Simulation summary

InWO2 (No. 166) by LDA (remark: doubtful: it includes the strain energy of another functional's geometry) => formation energy per atom -1.4 eV atom⁻¹
SiSbCl (P3m1) by rev-vdW-DF2 => theoretical density 4.049 g cm⁻³, average nearest-neighbour interatomic distance 2.716 Å, lattice parameter a 3.984 Å, c-axis length 5.529 Å, mean Cl-site bond distance (CN = 3) 2.958 Å
AlB3N4 (No. 44), at 4.5 GPa by PET-MAD-S 1.6+D3(BJ) (machine-learned potential) => lowest zone-center optical phonon frequency (negative if imaginary) -238.3 1/cm
Cu3ZnO4 (No. 65) by PBEsol (remark: doubtful) => mean density of states in a window of roughly ±0.2 eV centred on EF 0.625 states/eV per atom, maximum local spin moment 0.554 μB
ordered Si0.375Ge0.625 (No. 215) by SCAN => formation energy per atom 0.0 eV atom⁻¹
ordered Ge0.375Si0.625 (No. 38), +3% biaxial strain in the (001) plane by r2SCAN => strain energy 18.67 meV per atom, half-trace of the in-plane stress tensor (compression negative) 4.626 GPa
ordered Hf0.5Zr0.5O2 (No. 7), -0.8% biaxial strain in the (001) plane by HSE06@PBE => calculated minimum direct band gap 6.225 eV
WTe2 (tungsten ditelluride), 2D slab by PBEsol => electron affinity χ 3.5 eV
orthorhombic perovskite rubidium niobate, +2% biaxial strain in the (001) plane by GW (G0W0 from PBE) => calculated bandgap 3.5 eV
beta-quartz silica, -2.4% biaxial strain in the (0001) plane by BKS (force field) => strain energy 7.883 meV per atom, half-trace of the in-plane stress tensor (compression negative) -3.810 GPa
HfZrW2Mo2 (Imm2), at 9 GPa by PET-OMAD-S (machine-learned potential) => volume 17 A^3/atom
ScAlO3 (scandium aluminate) (No. 155), +1% uniaxial strain along [0001] by PBEsol => lattice parameter a 5.057 Å, c-axis length 13.70 Å, theoretical density 3.938 g cm⁻³, average nearest-neighbour interatomic distance 1.959 Å, minimum distance from O to its nearest neighbors 1.912 Å, longest O bond length in the first coordination shell 2.014 Å [experimental value: unstrained ScAlO3 (perovskite, Pnma): density 4.28 g/cm³]